First-principles data

| formula | case | theory | remark | result |
|---|---|---|---|---|
| otherwise H-terminated Si(001)-2×1 | band of the scissor of BH2 bonded to Ge and Si (one mode per cell) at the reacting site after the step B2H6(g) → BH3* + BH3(g) (at the two atoms of one dimer (bare Si and bare Ge)), 2.4 nm² supercell | rev-vdW-DF2 | the product may have lower forms | harmonic vibrational wavenumber ν̃ 1034 cm^-1 |
| (101)-oriented alpha-cristobalite SiO2 with 4.9 Q3 Si-OH surface sites per nm² | band of the bend of CH bonded to two C and Hf (mixed with the C-C stretch of CH bonded to two C and Hf; the highest in wavenumber of 5 such; 2 modes per cell) at the reacting site before the step O-Hf(C5H5)(NMe2)2* → O-HfH(C5H5)(NMe2)* + MeN=CH2 (earlier: HfCp(NMe2)3 binds at O-H and loses NMe2 as HNMe2), 1.6 nm² supercell | rev-vdW-DF2 | such values missed their lab check in r2SCAN+rVV10 | harmonic band position averaged over modes with intensities as weights 1427 cm^-1 |